Simulation summary

With AMSET without the carriers' screening of phonons (r²SCAN's bands fitted to HSE06's, with spin-orbit coupling), we obtain for orthorhombic RbNbSe$_{3}$ (P2$_{1}$2$_{1}$2$_{1}$) (temperature: 600, bands: hse06, carriers: electrons, doping: 19) an AMSET-calculated electron mobility μ$_{e}$ at 600 K of 3 cm2/V·s, a second-best-axis μ$_{n}$ at 600 K computed with AMSET of 1 cm2/V·s, a POP share of the total electron scattering rate at 600 K (pure crystal) of 95 %, an electron POP scattering rate at 600 K (undoped crystal) of 426.0 per ps, an electron mobility at n = 10¹⁹ cm⁻³ and 600 K (AMSET) of 3 cm2/V·s and an AMSET n-type conductivity at 600 K for n = 10¹⁹ cm⁻³ of 5 S/cm. Calculations on monoclinic ordered Mg$_{0.5}$Hg$_{0.25}$Zn$_{0.25}$Sb (Pc) (temperature: 600, bands: hse06, carriers: electrons, doping: 19) with AMSET without the carriers' screening of phonons (r²SCAN's bands fitted to HSE06's, with spin-orbit coupling) yield an AMSET-calculated electron mobility μ$_{e}$ at 600 K of 124 cm2/V·s, a second-best-axis μ$_{n}$ at 600 K computed with AMSET of 130 cm2/V·s, a POP share of the total electron scattering rate at 600 K (pure crystal) of 93 %, an electron POP scattering rate at 600 K (undoped crystal) of 47.0 per ps, an electron mobility at n = 10¹⁹ cm⁻³ and 600 K (AMSET) of 109 cm2/V·s and an AMSET n-type conductivity at 600 K for n = 10¹⁹ cm⁻³ of 174 S/cm. With AMSET (r²SCAN's bands fitted to HSE06's, with spin-orbit coupling), we obtain for orthorhombic SrO$_{2}$ (Cmce) (temperature: 600, bands: hse06, carriers: electrons, doping: 21) an AMSET-calculated electron mobility μ$_{e}$ at 600 K of 1 cm2/V·s, a second-best-axis μ$_{n}$ at 600 K computed with AMSET of 0.0 cm2/V·s, a POP share of the total electron scattering rate at 600 K (pure crystal) of 91 %, an electron POP scattering rate at 600 K (undoped crystal) of 859.3 per ps, an AMSET electron mobility at n = 10²¹ cm⁻³ and 600 K of 5 cm2/V·s and an AMSET electrical conductivity σ for n-type doping of 10²¹ cm⁻³ at 600 K of 878 S/cm. With AMSET without the carriers' screening of phonons (r²SCAN's bands fitted to HSE06's, with spin-orbit coupling), we obtain for monoclinic ordered Cs$_{0.5}$K$_{0.5}$InSb$_{4}$ (P2) (temperature: 600, bands: hse06, carriers: electrons, doping: 19) an AMSET-calculated electron mobility μ$_{e}$ at 600 K of 21 cm2/V·s, a second-best-axis μ$_{n}$ at 600 K computed with AMSET of 19 cm2/V·s, a POP share of the total electron scattering rate at 600 K (pure crystal) of 87 %, an electron POP scattering rate at 600 K (undoped crystal) of 96.7 per ps, an electron mobility at n = 10¹⁹ cm⁻³ and 600 K (AMSET) of 18 cm2/V·s and an AMSET n-type conductivity at 600 K for n = 10¹⁹ cm⁻³ of 29 S/cm. With AMSET without the carriers' screening of phonons (r²SCAN's bands fitted to HSE06's, with spin-orbit coupling), we obtain for monoclinic PbSnS$_{2}$ (P2$_{1}$/c) (temperature: 600, bands: hse06, carriers: electrons, doping: 19) an AMSET-calculated electron mobility μ$_{e}$ at 600 K of 32 cm2/V·s, a second-best-axis μ$_{n}$ at 600 K computed with AMSET of 30 cm2/V·s, a POP share of the total electron scattering rate at 600 K (pure crystal) of 98 %, an electron POP scattering rate at 600 K (undoped crystal) of 130.8 per ps, an electron mobility at n = 10¹⁹ cm⁻³ and 600 K (AMSET) of 30 cm2/V·s and an AMSET n-type conductivity at 600 K for n = 10¹⁹ cm⁻³ of 48 S/cm. Calculations on sulvanite-type Cu3VTe4 (P-43m) (temperature: 600, bands: hse06, carriers: electrons, doping: 19) with AMSET without the carriers' screening of phonons (r²SCAN's bands fitted to HSE06's, with spin-orbit coupling) yield an AMSET-calculated electron mobility μ$_{e}$ at 600 K of 30 cm2/V·s, a second-best-axis μ$_{n}$ at 600 K computed with AMSET of 30 cm2/V·s, a POP share of the total electron scattering rate at 600 K (pure crystal) of 90 %, an electron POP scattering rate at 600 K (undoped crystal) of 40.9 per ps, an electron mobility at n = 10¹⁹ cm⁻³ and 600 K (AMSET) of 20 cm2/V·s and an AMSET n-type conductivity at 600 K for n = 10¹⁹ cm⁻³ of 33 S/cm. Calculations on trigonal Tl$_{3}$ScSi$_{2}$Te$_{6}$ (P-31c) (temperature: 600, bands: hse06, carriers: electrons, doping: 19) with AMSET without the carriers' screening of phonons (r²SCAN's bands fitted to HSE06's, with spin-orbit coupling) yield an AMSET-calculated electron mobility μ$_{e}$ at 600 K of 37 cm2/V·s, a second-best-axis μ$_{n}$ at 600 K computed with AMSET of 40 cm2/V·s, a POP share of the total electron scattering rate at 600 K (pure crystal) of 99 %, an electron POP scattering rate at 600 K (undoped crystal) of 134.3 per ps, an electron mobility at n = 10¹⁹ cm⁻³ and 600 K (AMSET) of 33 cm2/V·s and an AMSET n-type conductivity at 600 K for n = 10¹⁹ cm⁻³ of 53 S/cm. Calculations on K2AsP (P212121) (temperature: 600, bands: hse06, carriers: electrons, doping: 19) with AMSET without the carriers' screening of phonons (r²SCAN's bands fitted to HSE06's, with spin-orbit coupling) yield an AMSET-calculated electron mobility μ$_{e}$ at 600 K of 9 cm2/V·s, a second-best-axis μ$_{n}$ at 600 K computed with AMSET of 6 cm2/V·s, a POP share of the total electron scattering rate at 600 K (pure crystal) of 97 %, an electron POP scattering rate at 600 K (undoped crystal) of 311.0 per ps, an electron mobility at n = 10¹⁹ cm⁻³ and 600 K (AMSET) of 8 cm2/V·s and an AMSET n-type conductivity at 600 K for n = 10¹⁹ cm⁻³ of 13 S/cm. Calculations on tetragonal TlCuO (I-4m2) (temperature: 600, bands: hse06, carriers: electrons, doping: 19) with AMSET without the carriers' screening of phonons (r²SCAN's bands fitted to HSE06's, with spin-orbit coupling) yield an AMSET-calculated electron mobility μ$_{e}$ at 600 K of 12 cm2/V·s, a second-best-axis μ$_{n}$ at 600 K computed with AMSET of 12 cm2/V·s, a POP share of the total electron scattering rate at 600 K (pure crystal) of 99 %, an electron POP scattering rate at 600 K (undoped crystal) of 218.9 per ps, an electron mobility at n = 10¹⁹ cm⁻³ and 600 K (AMSET) of 11 cm2/V·s and an AMSET n-type conductivity at 600 K for n = 10¹⁹ cm⁻³ of 18 S/cm. Calculations on orthorhombic PdBr$_{2}$ (Pnnm) (temperature: 600, bands: hse06, carriers: electrons, doping: 19) with AMSET without the carriers' screening of phonons (r²SCAN's bands fitted to HSE06's, with spin-orbit coupling) yield an AMSET-calculated electron mobility μ$_{e}$ at 600 K of 21 cm2/V·s, a second-best-axis μ$_{n}$ at 600 K computed with AMSET of 16 cm2/V·s, a POP share of the total electron scattering rate at 600 K (pure crystal) of 89 %, an electron POP scattering rate at 600 K (undoped crystal) of 99.2 per ps, an electron mobility at n = 10¹⁹ cm⁻³ and 600 K (AMSET) of 14 cm2/V·s and an AMSET n-type conductivity at 600 K for n = 10¹⁹ cm⁻³ of 23 S/cm. With AMSET without the carriers' screening of phonons (r²SCAN's bands fitted to HSE06's, with spin-orbit coupling), we obtain for orthorhombic HgS (Pnma) (temperature: 600, bands: hse06, carriers: electrons, doping: 19) an AMSET-calculated electron mobility μ$_{e}$ at 600 K of 12 cm2/V·s, a second-best-axis μ$_{n}$ at 600 K computed with AMSET of 13 cm2/V·s, a POP share of the total electron scattering rate at 600 K (pure crystal) of 94 %, an electron POP scattering rate at 600 K (undoped crystal) of 303.0 per ps, an electron mobility at n = 10¹⁹ cm⁻³ and 600 K (AMSET) of 11 cm2/V·s and an AMSET n-type conductivity at 600 K for n = 10¹⁹ cm⁻³ of 18 S/cm. With AMSET without the carriers' screening of phonons (r²SCAN's bands fitted to HSE06's, with spin-orbit coupling), we obtain for monoclinic ordered Mg$_{0.25}$Cd$_{0.5}$Zn$_{0.25}$As (P2$_{1}$) (temperature: 600, bands: hse06, carriers: electrons, doping: 19) an AMSET-calculated electron mobility μ$_{e}$ at 600 K of 106 cm2/V·s, a second-best-axis μ$_{n}$ at 600 K computed with AMSET of 107 cm2/V·s, a POP share of the total electron scattering rate at 600 K (pure crystal) of 96 %, an electron POP scattering rate at 600 K (undoped crystal) of 55.1 per ps, an electron mobility at n = 10¹⁹ cm⁻³ and 600 K (AMSET) of 93 cm2/V·s and an AMSET n-type conductivity at 600 K for n = 10¹⁹ cm⁻³ of 149 S/cm. Calculations on rhombohedral TlInS$_{2}$ (R-3m) (temperature: 600, bands: hse06, carriers: electrons, doping: 19) with AMSET without the carriers' screening of phonons (r²SCAN's bands fitted to HSE06's, with spin-orbit coupling) yield an AMSET-calculated electron mobility μ$_{e}$ at 600 K of 24 cm2/V·s, a second-best-axis μ$_{n}$ at 600 K computed with AMSET of 19 cm2/V·s, a POP share of the total electron scattering rate at 600 K (pure crystal) of 95 %, an electron POP scattering rate at 600 K (undoped crystal) of 221.5 per ps, an electron mobility at n = 10¹⁹ cm⁻³ and 600 K (AMSET) of 23 cm2/V·s and an AMSET n-type conductivity at 600 K for n = 10¹⁹ cm⁻³ of 37 S/cm. Calculations on O1-NiO$_{2}$ (P-3m1) with AMSET without the carriers' screening of phonons (r²SCAN's bands fitted to HSE06's, with spin-orbit coupling) yield an AMSET-calculated electron mobility μ$_{e}$ at 600 K of 55 cm2/V·s, a maximum n-type power factor at 600 K (AMSET) of 46.1 μW/(cm K²), an n-type Seebeck coefficient S (10¹⁹ cm⁻³, 600 K, AMSET) of -504 μV K⁻¹, a zT_max (n-type, 600 K, assumed κ$_{lat}$) of 1.55, a second-best-axis μ$_{n}$ at 600 K computed with AMSET of 65 cm2/V·s and an electron POP scattering rate at 600 K (undoped crystal) of 27.5 per ps. Calculations on TlCuHfTe3 (P21/m) (temperature: 600, bands: hse06, carriers: electrons, doping: 19) with AMSET without the carriers' screening of phonons (r²SCAN's bands fitted to HSE06's, with spin-orbit coupling) yield an AMSET-calculated electron mobility μ$_{e}$ at 600 K of 14 cm2/V·s, a second-best-axis μ$_{n}$ at 600 K computed with AMSET of 10 cm2/V·s, a POP share of the total electron scattering rate at 600 K (pure crystal) of 97 %, an electron POP scattering rate at 600 K (undoped crystal) of 195.3 per ps, an electron mobility at n = 10¹⁹ cm⁻³ and 600 K (AMSET) of 13 cm2/V·s and an AMSET n-type conductivity at 600 K for n = 10¹⁹ cm⁻³ of 21 S/cm. With AMSET without the carriers' screening of phonons (r²SCAN's bands fitted to HSE06's, with spin-orbit coupling), we obtain for cubic Ba$_{2}$PtTe (Fm-3m) (temperature: 600, bands: hse06, carriers: electrons, doping: 19) an AMSET-calculated electron mobility μ$_{e}$ at 600 K of 43 cm2/V·s, a second-best-axis μ$_{n}$ at 600 K computed with AMSET of 43 cm2/V·s, a POP share of the total electron scattering rate at 600 K (pure crystal) of 97 %, an electron POP scattering rate at 600 K (undoped crystal) of 197.2 per ps, an electron mobility at n = 10¹⁹ cm⁻³ and 600 K (AMSET) of 42 cm2/V·s and an AMSET n-type conductivity at 600 K for n = 10¹⁹ cm⁻³ of 68 S/cm. Calculations on hexagonal RbSnSb (P6$_{3}$mc) (temperature: 600, bands: hse06, carriers: electrons, doping: 19) with AMSET without the carriers' screening of phonons (r²SCAN's bands fitted to HSE06's, with spin-orbit coupling) yield an AMSET-calculated electron mobility μ$_{e}$ at 600 K of 328 cm2/V·s, a second-best-axis μ$_{n}$ at 600 K computed with AMSET of 378 cm2/V·s, a POP share of the total electron scattering rate at 600 K (pure crystal) of 91 %, an electron POP scattering rate at 600 K (undoped crystal) of 37.2 per ps, an electron mobility at n = 10¹⁹ cm⁻³ and 600 K (AMSET) of 187 cm2/V·s and an AMSET n-type conductivity at 600 K for n = 10¹⁹ cm⁻³ of 300 S/cm. Calculations on Tl2SiTe3 (P-1) (temperature: 600, bands: hse06, carriers: electrons, doping: 19) with AMSET without the carriers' screening of phonons (r²SCAN's bands fitted to HSE06's, with spin-orbit coupling) yield an AMSET-calculated electron mobility μ$_{e}$ at 600 K of 9 cm2/V·s, a second-best-axis μ$_{n}$ at 600 K computed with AMSET of 7 cm2/V·s, a POP share of the total electron scattering rate at 600 K (pure crystal) of 91 %, an electron POP scattering rate at 600 K (undoped crystal) of 242.4 per ps, an electron mobility at n = 10¹⁹ cm⁻³ and 600 K (AMSET) of 9 cm2/V·s and an AMSET n-type conductivity at 600 K for n = 10¹⁹ cm⁻³ of 14 S/cm. With AMSET without the carriers' screening of phonons (r²SCAN's bands fitted to HSE06's, with spin-orbit coupling), we obtain for cubic AcP (Fm-3m) (temperature: 600, bands: hse06, carriers: electrons, doping: 19) an AMSET-calculated electron mobility μ$_{e}$ at 600 K of 79 cm2/V·s, a second-best-axis μ$_{n}$ at 600 K computed with AMSET of 79 cm2/V·s, a POP share of the total electron scattering rate at 600 K (pure crystal) of 96 %, an electron POP scattering rate at 600 K (undoped crystal) of 100.2 per ps, an electron mobility at n = 10¹⁹ cm⁻³ and 600 K (AMSET) of 73 cm2/V·s and an AMSET n-type conductivity at 600 K for n = 10¹⁹ cm⁻³ of 118 S/cm. Calculations on monoclinic ordered Cd$_{0.5}$Zn$_{0.5}$Sb$_{2}$ (P2$_{1}$/c) with AMSET without the carriers' screening of phonons (r²SCAN's bands fitted to HSE06's, with spin-orbit coupling) yield an AMSET-calculated electron mobility μ$_{e}$ at 600 K of 327 cm2/V·s, an n-type Seebeck coefficient S (10¹⁹ cm⁻³, 600 K, AMSET) of -268 μV K⁻¹, a second-best-axis μ$_{n}$ at 600 K computed with AMSET of 274 cm2/V·s, an electron POP scattering rate at 600 K (undoped crystal) of 18.3 per ps and a POP share of the total electron scattering rate at 600 K (pure crystal) of 90 %. Calculations on PbCuScTe3 (Cmcm) (temperature: 600, bands: hse06, carriers: electrons, doping: 19) with AMSET without the carriers' screening of phonons (r²SCAN's bands fitted to HSE06's, with spin-orbit coupling) yield an AMSET-calculated electron mobility μ$_{e}$ at 600 K of 14 cm2/V·s, a second-best-axis μ$_{n}$ at 600 K computed with AMSET of 16 cm2/V·s, a POP share of the total electron scattering rate at 600 K (pure crystal) of 98 %, an electron POP scattering rate at 600 K (undoped crystal) of 222.1 per ps, an electron mobility at n = 10¹⁹ cm⁻³ and 600 K (AMSET) of 14 cm2/V·s and an AMSET n-type conductivity at 600 K for n = 10¹⁹ cm⁻³ of 25 S/cm. With AMSET without the carriers' screening of phonons (r²SCAN's bands fitted to HSE06's, with spin-orbit coupling), we obtain for orthorhombic BiIrSe$_{3}$ (Pnma) (temperature: 600, bands: hse06, carriers: electrons, doping: 19) an AMSET-calculated electron mobility μ$_{e}$ at 600 K of 22 cm2/V·s, a second-best-axis μ$_{n}$ at 600 K computed with AMSET of 30 cm2/V·s, a POP share of the total electron scattering rate at 600 K (pure crystal) of 95 %, an electron POP scattering rate at 600 K (undoped crystal) of 106.6 per ps, an electron mobility at n = 10¹⁹ cm⁻³ and 600 K (AMSET) of 20 cm2/V·s and an AMSET n-type conductivity at 600 K for n = 10¹⁹ cm⁻³ of 33 S/cm. With AMSET without the carriers' screening of phonons (r²SCAN's bands fitted to HSE06's, with spin-orbit coupling), we obtain for orthorhombic ordered Sn$_{0.5}$Ge$_{0.5}$S (Cmcm) an AMSET-calculated electron mobility μ$_{e}$ at 600 K of 23 cm2/V·s, a maximum n-type power factor at 600 K (AMSET) of 11.7 μW/(cm K²), an n-type Seebeck coefficient S (10¹⁹ cm⁻³, 600 K, AMSET) of -355 μV K⁻¹, a zT_max (n-type, 600 K, assumed κ$_{lat}$) of 0.46, a second-best-axis μ$_{n}$ at 600 K computed with AMSET of 30 cm2/V·s and an electron POP scattering rate at 600 K (undoped crystal) of 234.2 per ps. With AMSET without the carriers' screening of phonons (r²SCAN's bands fitted to HSE06's, with spin-orbit coupling), we obtain for monoclinic ordered CuGaSe$_{1.5}$S$_{0.5}$ (C2) an AMSET-calculated electron mobility μ$_{e}$ at 600 K of 287 cm2/V·s, an n-type Seebeck coefficient S (10¹⁹ cm⁻³, 600 K, AMSET) of -158 μV K⁻¹, a second-best-axis μ$_{n}$ at 600 K computed with AMSET of 287 cm2/V·s, an electron POP scattering rate at 600 K (undoped crystal) of 36.1 per ps, a POP share of the total electron scattering rate at 600 K (pure crystal) of 94 % and an AMSET n-type conductivity at 600 K for n = 10¹⁹ cm⁻³ of 299 S/cm.